Simulation summary

Within Boltzmann equation in PET-MAD, on a structure that the potential relaxed and DFT didn't, LiRhO2 (R-3m) (temperature: 300) is found to have a mean lattice thermal conductivity at 300 K by the Boltzmann equation in a learned potential of 6.14 W/(m K), a lattice thermal conductivity in its best direction at 300 K by the Boltzmann equation in a learned potential of 7.73 W/(m K), a lattice thermal conductivity in its worst direction at 300 K by the Boltzmann equation in a learned potential of 2.97 W/(m K), a ratio of the best direction's lattice thermal conductivity to the worst's at 300 K by the Boltzmann equation in a learned potential of 2.60, a mean lattice thermal conductivity with one isotope of each element at 300 K by the Boltzmann equation in a learned potential of 6.16 W/(m K) and a mean width of the phonons, as a share of their frequency, at 300 K by the Boltzmann equation in a learned potential of 6.63 %. Within r2SCAN, CuAlAs4 (P4_1) is found to have a magnetic moment of 0.00 μB/atom. Within r²SCAN, of the electrons alone, at long wavelengths, HfSi2O6 (C2) is found to have a birefringence of 0.071 and a refractive index of 1.602. Within optB86b-vdW, BiZn(OH)Te2·5H2O (Cm) is found to have a density of 3.70 g/cm³ and an energy above competing phases of 37 meV/atom. Within r²SCAN+U, Ba3Cu2O5 (Immm) is found to have a density of 6.31 g/cm³ and an energy above competing phases of 25 meV/atom. Cu3Ni2VO6 (C2/m) was studied in r2SCAN, where its magnetic moment equals 0.33 μB/atom. Measurements on Ca2Al2O5 (orthorhombic, Ima2) find a density of 3480 kg/m³, or 3.48 g/cm³ (prepared at 2500 MPa, X-ray density). Within r2SCAN, C2A (P-3m1) is found to have a density of 3.35 g/cm³ and a cohesive energy of 5.99 eV/atom. the (100) CoMn4N5 surface (I4/m) was studied in r2SCAN, where its surface energy equals 1.22 J/m2.